Q: What does HSE06 give for Li3PuTi2Se6 (space group C2/m)?
A: The calculated least direct gap is 0.98 eV.

Q: What does r2SCAN give for Y₃MgAgAu₂Ga₂ (space group Amm2) (remark: metallic, and in good metals electrons carry most of the heat)?
A: The bulk over shear modulus is 2.88, the longitudinal sound speed is 3.96 km/s, the transverse sound speed is 1.93 km/s, the mean sound speed is 2.17 km/s, the Debye temperature is 232 K and the minimum lattice thermal conductivity is 0.56 W/(m K).

Task: estimate the r²SCAN+U result for Cr₃(PO₄)₂ (space group P2₁/c).
Answer: electrons per atom (filled shells, Cr 3d) 4.4, band centre from the valence band top (filled shells, Cr 3d) -1.75 eV, electrons per atom (filled shells, P 3p) 1.1, band centre from the valence band top (filled shells, P 3p) -7.82 eV, electrons per atom (filled shells, O 2p) 5.1 and band centre from the valence band top (filled shells, O 2p) -5.63 eV

Task: estimate the r2SCAN result for Cs₂NbO₄H (space group Cmc2₁).
Answer: distance to the next valence band 0.00 eV

Task: estimate the r2SCAN result for CaCF (space group C2/m).
Answer: calculated band gap 3.6 eV

Q: What does r²SCAN+rVV10 give for C₁₄H₈Br₂N₂O₂Re (space group P-1)?
A: The nearest neighbours (H–C) is 1.08 Å, the nearest neighbours (C–O) is 1.15 Å, the nearest neighbours (N–C) is 1.33 Å, the nearest neighbours (C–C) is 1.36 Å, the nearest neighbours (Re–C) is 1.90 Å and the nearest neighbours (Re–Br) is 2.51 Å.

Q: What does r2SCAN give for SrAgIn₂Sn (space group I4mm)?
A: The nearest neighbours (Ag–Sn) is 2.72 Å, the nearest neighbours (Ag–In) is 2.82 Å and the nearest neighbours (Sr–Sn) is 3.55 Å.

Task: estimate the r²SCAN+rVV10 result for La₄YTe₅ (space group I4/m).
Answer: plasma frequency 4.34 eV, rms Fermi velocity 5.86 ×10⁵ m/s, resistivity times mean free path 16.5 ×10⁻¹⁶ Ω m², lowest plasma frequency 4.18 eV, highest plasma frequency 4.64 eV and resistivity times mean free path along best axis 14.7 ×10⁻¹⁶ Ω m²

Task: estimate the r²SCAN+rVV10 result for Ba₂AlSbTe₅ (space group Cmc2₁).
Answer: field gradient Vzz (Al) -0.99 ×10²¹ V/m², field gradient's asymmetry (Al) 0.50, quadrupole coupling size (Al) 3.49 MHz, highest NQR line (Al) 1.00 MHz, field gradient Vzz (Sb) -8.15 ×10²¹ V/m² and field gradient's asymmetry (Sb) 0.14

Q: What does r2SCAN give for Sc₂IrSn (space group P4/mmm)?
A: The field gradient Vzz (Sc) is -0.18 ×10²¹ V/m², the field gradient's asymmetry (Sc) is 0.00, the quadrupole coupling size (Sc) is 0.971 MHz, the highest NQR line (Sc) is 0.208 MHz, the field gradient Vzz (Sn) is -18.0 ×10²¹ V/m² and the field gradient's asymmetry (Sn) is 0.00.

Task: estimate the r2SCAN result for Cu2In2Sn (space group C2/c).
Answer: field gradient Vzz (Cu) 1.49 ×10²¹ V/m², field gradient's asymmetry (Cu) 0.82, quadrupole coupling size (Cu) 7.90 MHz, highest NQR line (Cu) 4.38 MHz, field gradient Vzz (In) -17.3 ×10²¹ V/m² and field gradient's asymmetry (In) 0.75

Task: estimate the r²SCAN+rVV10 result for CsMnP (space group P4/nmm).
Answer: distance to the next valence band of its spin 0.00 eV

Task: estimate the HSE06 result for PdSbF6 (space group Fm-3m).
Answer: calculated band gap 0.1 eV

Q: What does r2SCAN give for VMn2Ir (space group Fm-3m)?
A: The unscreened plasma energy of free electrons is 3.03 eV, the lowest plasmon is 15.47 eV, the sunlight absorbed by an opaque piece is 47 %, the daylight through a 10 nm film is 14 % and the mean interband ε2 from 800 to 2500 nm is 22.

Task: estimate the r2SCAN result for SrZrIr₂Al (space group I-4m2).
Answer: unscreened plasma energy of free electrons 3.41 eV, least unscreened plasma energy over polarisations 3.22 eV, lowest plasmon 14.20 eV, sunlight absorbed by an opaque piece 49 %, daylight through a 10 nm film 26 % and width of hyperbolic range 0.00 eV

Task: estimate the r2SCAN result for Zr₂ON₂ (space group P1).
Answer: hole mass (at 3° from [110]) 1.5 m_e, hole mass (at 2° from [011]) 1.9 m_e and hole mass (at 3° from [101]) 7.1 m_e

Task: estimate the r²SCAN+rVV10 result for AgCdScCl₆ (space group P-31c).
Answer: mean electron effective mass 4.00 electron masses

Task: estimate the r2SCAN result for Pt₉AgIn₂ (space group P4/mmm).
Answer: colour CIELAB (L*) 85, colour CIELAB (a*) -2, colour CIELAB (b*) 6 and colour CIELAB (C*) 6

Q: What does r2SCAN give for Ta₄GeC₂P (space group P-6m2)?
A: The nearest neighbours (Ta–C) is 2.20 Å, the nearest neighbours (Ta–P) is 2.56 Å and the nearest neighbours (Ta–Ge) is 2.68 Å.

Q: What does r²SCAN+rVV10 give for Ba₂SnBiAs (space group P2₁/m)?
A: The states at the Fermi level is 0.079 per eV per atom.

Task: estimate the r2SCAN result for Ca₂Au₇Zn (space group P-4m2).
Answer: interband ε2 (3 eV) 7.5 and interband ε2 (5 eV) 5.4

Q: What does r²SCAN+rVV10 give for TaPdTe₂ (space group P2₁/c)?
A: The electrons per atom (filled shells, Pd 4d) is 9.2, the band centre from the Fermi level (filled shells, Pd 4d) is -3.94 eV, the electrons per atom (filled shells, Ta 5d) is 4.0, the band centre from the Fermi level (filled shells, Ta 5d) is -2.75 eV, the electrons per atom (filled shells, Te 5s) is 1.8 and the band centre from the Fermi level (filled shells, Te 5s) is -11.77 eV.

Q: What does r2SCAN give for Rb₂ReF₇ (space group C2/c)?
A: The energy above hull is 17 meV/atom, the cohesive energy is 4.26 eV/atom, the density is 4.91 g/cm³ and the formation energy with spin-orbit coupling is -2.735 eV/atom.

Task: estimate the r2SCAN result for Ba₂AlNbO₆ (space group R-3m).
Answer: hole mass (in the ab plane) 2.5 m_e and hole mass (along c) 7.3 m_e

Task: estimate the r2SCAN result for MoOs₃ (space group P6₃/mmc).
Answer: resistivity times mean free path along worst axis 10.1 ×10⁻¹⁶ Ω m²

Q: What does r2SCAN give for La₃ZnSi₂ (space group Pnma)?
A: The elastic constant (C11) is 115 GPa, the elastic constant (C12) is 35.4 GPa, the elastic constant (C13) is 38.8 GPa, the elastic constant (C22) is 111 GPa, the elastic constant (C23) is 27.6 GPa and the elastic constant (C33) is 62.3 GPa.

Q: What does r2SCAN give for Zr2Ir4GaSi3 (space group P-4m2)?
A: The unscreened plasma energy of free electrons is 3.86 eV, the least unscreened plasma energy over polarisations is 2.55 eV, the lowest plasmon is 20.83 eV, the sunlight absorbed by an opaque piece is 48 %, the daylight through a 10 nm film is 25 % and the width of hyperbolic range is 0.00 eV.

Task: estimate the r2SCAN result for K₆Pb₂O₅ (space group P-1).
Answer: mean electron effective mass 1.30 electron masses

Q: What does r2SCAN give for Mg₂HfPd₃ (space group Cmmm)?
A: The states at Fermi level with spin-orbit coupling is 0.40 per eV per atom.

Task: estimate the r²SCAN+rVV10 result for Ba2Pd4PtBi3 (space group P-4m2).
Answer: volume 25 Å³ per atom

Q: What does r²SCAN+rVV10 give for Rb₃Tl₂US₆ (space group C2/m)?
A: The calculated band gap with spin-orbit coupling is 0.00 eV.

Q: What does r²SCAN+rVV10 give for RbAlS₃ (space group Cc)?
A: The energy above hull is 57 meV/atom, the cohesive energy is 3.94 eV/atom and the density is 2.59 g/cm³.